cubic Ag (Fm-3m), freestanding (100) thin film (t = 3.08 nm), d = 15 ML, current parallel to [001], T = 300 K by PBEsol + non-self-consistent spin-orbit coupling on rescaled r2SCAN geometries (remark: not checked against measurements) => ballistic conductance per width (Fermi level shifted by -0.2 eV) 32.4 G₀/nm, ballistic conductance per width (Fermi level shifted by -0.1 eV) 32.6 G₀/nm, ballistic conductance per width (Fermi level shifted by +0.1 eV) 33.6 G₀/nm, ballistic conductance per width (Fermi level shifted by +0.2 eV) 33.9 G₀/nm